Within r2SCAN+SOC, Pt3FeV2 (space group Cmmm) is found to have a Fe orbital moment for magnetization along the b axis of 0.066 Bohr magnetons and a m_L(Fe) with spins along the a direction of 0.058 Bohr magnetons.

Zn5Au4Mn (space group P4/mmm) was studied in r2SCAN+SOC, where its m_L(Mn) with spins along the c direction equals 0.016 Bohr magnetons and its m_L(Mn) with spins along the a direction equals -0.001 Bohr magnetons.

MnAg2AsS4 (space group I-4) was studied in r2SCAN+SOC, where its m_L(Mn) with spins along the c direction equals 0.006 Bohr magnetons and its m_L(Mn) with spins along the a direction equals 0.005 Bohr magnetons.

Within r2SCAN+SOC, Co8Si (space group I4/mmm) is found to have a m_L(Si) with spins along the c direction of -0.003 Bohr magnetons.

hexagonal GaPtMn (space group P6_3/mmc) was studied in r2SCAN+SOC, where its m_L(Mn) with spins along the c direction equals 0.026 Bohr magnetons, its m_L(Pt) with spins along the c direction equals 0.029 Bohr magnetons, its m_L(Ga) with spins along the c direction equals -0.002 Bohr magnetons, its m_L(Mn) with spins along the a direction equals 0.006 Bohr magnetons, its m_L(Pt) with spins along the a direction equals 0.028 Bohr magnetons and its m_L(Ga) with spins along the a direction equals -0.002 Bohr magnetons.

AlAuFe2 (space group I4/mmm) was studied in r2SCAN+SOC, where its m_L(Fe) with spins along the c direction equals 0.053 Bohr magnetons, its m_L(Au) with spins along the c direction equals 0.016 Bohr magnetons, its m_L(Al) with spins along the c direction equals -0.005 Bohr magnetons, its orbital magnetic moment of iron with spins along [110] equals 0.063 Bohr magnetons, its orbital magnetic moment of gold with spins along [110] equals 0.030 Bohr magnetons and its orbital magnetic moment of aluminum with spins along [110] equals -0.009 Bohr magnetons.

CrCuS2 (space group R3m) was studied in r2SCAN+SOC, where its m_L(Cr) with spins along the c direction equals -0.016 Bohr magnetons and its m_L(Cr) with spins along the a direction equals -0.019 Bohr magnetons.

Within r2SCAN+SOC, CoFe2MnP2 (space group Pmc2_1) is found to have a m_L(Mn) with spins along the a direction of 0.019 Bohr magnetons and a m_L(Mn) with spins along the c direction of 0.020 Bohr magnetons.

MnLaSi2 (space group Cmcm) was studied in r2SCAN+SOC, where its Mn orbital moment for magnetization along the b axis equals 0.008 Bohr magnetons, its m_L(La) with spins along the a direction equals -0.006 Bohr magnetons and its m_L(Mn) with spins along the a direction equals 0.013 Bohr magnetons.

SnCrO4 (space group C2/m) was studied in r2SCAN+SOC, where its Cr orbital moment for magnetization along the b axis equals -0.037 Bohr magnetons.

GaCr6Si (space group Pm-3) was studied in r2SCAN+SOC, where its orbital magnetic moment of chromium with spins along [111] equals -0.008 Bohr magnetons and its orbital magnetic moment of chromium with spins along [2 −1 −1] equals -0.006 Bohr magnetons.

Within r2SCAN+SOC, marcasite CoS2 is found to have a m_L(Co) with spins along the a direction of 0.025 Bohr magnetons.